near-interface V_Al, SiO2 on the polar faces of Al0.25Ga0.75N, 1.4 Å into the Al0.25Ga0.75N from interface 2, the N face, (000-1), of Al0.25Ga0.75N against SiO2, at a site bonded to 4 N
functional: HISS
remark: one site in one model; the defect moves or rebonds away from this site; includes a wider rearrangement of the stack; not converged with the cell's size; the same calculation in HSE06 missed its lab check
thermodynamic charge-state transition energy (+3/+2) from the valence band top of Al0.25Ga0.75N: 1.39 eV
thermodynamic charge-state transition energy (+2/+1) from the valence band top of Al0.25Ga0.75N: 1.59 eV

an N vacancy with added 2 H near the interface of Si3N4 on the polar faces of Al0.25Ga0.75N, 1.2 Å into the amorphous Si3N4 from interface 1, the metal face, (0001), of Al0.25Ga0.75N against Si3N4
functional: HISS
remark: one site in one model; a metastable level in HSE06; the same calculation in HSE06 missed its lab check
thermodynamic charge-state transition energy (+2/+1) from the valence band top of Al0.25Ga0.75N: 1.21 eV
thermodynamic charge-state transition energy (+1/0) from the valence band top of Al0.25Ga0.75N: 4.52 eV
thermodynamic charge-state transition energy (0/-1) from the valence band top of Al0.25Ga0.75N: 3.59 eV

N_O near the Al2O3/Al0.25Ga0.75N(0001) interface, 2.9 Å into the amorphous Al2O3 from interface 2, the N face, (000-1), of Al0.25Ga0.75N against Al2O3, at a site bonded to 3 Al
functional: HISS
remark: one site in one model; a metastable level in HSE06; not converged with the cell's size; its depth differs with its charge; the same calculation in HSE06 missed its lab check
thermodynamic charge-state transition energy (+2/+1) from the valence band top of Al0.25Ga0.75N: 2.35 eV